First-principles data

Task: estimate the DFT-r2SCAN result for tetragonal WGe [P4/nmm, No. 129].
Answer: ρ 13.98 g/cc, nearest-neighbor distance averaged over all atoms 2.629 Å, unit cell dimension a 3.253 Å, unit-cell edge length c 5.758 Å and average of the 14 shortest interatomic distances from the Ge site 2.888 Å

Q: What does DFT-r2SCAN give for tetragonal AgNbGe₂ [P4/nmm, No. 129]?
A: The ρ is 8.556 g/cc, the nearest-neighbor distance averaged over all atoms is 2.702 Å, the unit cell dimension a is 3.753 Å, the unit-cell edge length c is 9.536 Å and the average of the 12 shortest interatomic distances from the Nb site is 2.947 Å.